Calculations on 6H-perovskite Ba3FeIr2O9 (0001) (terminated by a half layer of Fe over 3 O) with DFT-r2SCAN yield a specific surface energy of 1.2 J/m2.
Calculations on the (110) surface of FeSi-type RuSi (space group P213) (ending in Si over RuSi) with DFT-r2SCAN yield a specific surface energy of 2.4 J/m2.
With r2SCAN+U, we obtain for Sr2Mn2O5 (010) (space group No. 55) (terminated by a half layer of O over O and Mn) a specific surface energy of 1.2 J/m2.
Calculations on ordered Ba0.5Ca0.5AuIn (0001) (space group No. 164) (terminated by a half layer of Ba over AuIn) with DFT-r2SCAN yield a specific surface energy of 0.7 J/m2.
With DFT-r2SCAN, we obtain for the (110) surface of Zr8C3N2 (space group C2/m) (ending in 2 Zr over CN) a specific surface energy of 2.2 J/m2.
Calculations on the (100) surface of Zr8ON2 (space group C2/m) (ending in Zr over Zr3N) with DFT-r2SCAN yield a specific surface energy of 1.9 J/m2.
With DFT-r2SCAN, we obtain for BaZn2F6 (11-20) (space group No. 162) (terminated by 2 F over F) a specific surface energy of 0.6 J/m2.
Calculations on CaCu2Al5 (103) (space group No. 71) (terminated by Cu over 2 Al) with DFT-r2SCAN yield a specific surface energy of 1.1 J/m2.
Calculations on the (010) surface of BaRuO4 (space group P21/c) (ending in half a plane of O over O, BaRuO, O, O, BaRuO, O, 2 O and O) with DFT-r2SCAN yield a specific surface energy of 0.3 J/m2.
Calculations on cubic FeF3 (111) (space group No. 221) (terminated by a half layer of F over Fe) with r2SCAN+U yield a specific surface energy of 0.9 J/m2.
Calculations on CsTa3O6(SeO3)2 (10-12) (space group No. 164) (terminated by O over O and Se) with DFT-r2SCAN yield a specific surface energy of 0.6 J/m2.
Calculations on Ba3InP3 (100) (space group No. 62) (terminated by P over Ba) with r2SCAN+rVV10 yield a specific surface energy of 0.5 J/m2.
Calculations on KHgSbS3 (111) (space group No. 15) (terminated by S over Hg) with r2SCAN+rVV10 yield a specific surface energy of 0.3 J/m2.
With DFT-r2SCAN, we obtain for the (110) surface of La2WO6 (space group Pmn21) (ending in O over 2 O, half a plane of W, La2O, 2 O, O and LaO2) a specific surface energy of 0.8 J/m2.
Calculations on hcp Hf (10-10) (terminated by Hf over Hf) with DFT-r2SCAN yield a specific surface energy of 2.1 J/m2.
Calculations on the (10-14) surface of SnSb2Te4 (space group R-3m) (ending in half a plane of Sn over Te) with r2SCAN+rVV10 yield a specific surface energy of 0.4 J/m2.
With r2SCAN+rVV10, we obtain for chalcopyrite CuInTe2 (001) (terminated by a half layer of Te over CuIn) a specific surface energy of 0.6 J/m2.
With DFT-r2SCAN, we obtain for Y3CuAl3 (20-1) (space group No. 12) (terminated by Y over Y and Y) a specific surface energy of 0.9 J/m2.
Calculations on the (100) surface of ScZr2Ru3 (space group P4/mmm) (ending in half a plane of Ru over ScZr2) with DFT-r2SCAN yield a specific surface energy of 2.5 J/m2.
Calculations on CsN3O4 (110) (space group No. 29) (terminated by NO over O, a half layer of N4O2 and Cs) with DFT-r2SCAN yield a specific surface energy of 0.2 J/m2.
With r2SCAN+rVV10, we obtain for ordered Mg0.25Cd0.25Zn0.5Te (001) (space group No. 121) (terminated by a half layer of Zn over 2 Te) a specific surface energy of 0.5 J/m2.
With DFT-r2SCAN, we obtain for GdB6 (100) (space group No. 221) (terminated by a half layer of Gd over B) a specific surface energy of 2.4 J/m2.
Calculations on MoRu3 (10-11) (space group No. 194) (terminated by 2 Ru over MoRu) with DFT-r2SCAN yield a specific surface energy of 3.1 J/m2.
With DFT-r2SCAN, we obtain for Ag2NiCr3Se8 (0001) (space group No. 166) (terminated by a half layer of Ni over Ag) a specific surface energy of 0.6 J/m2.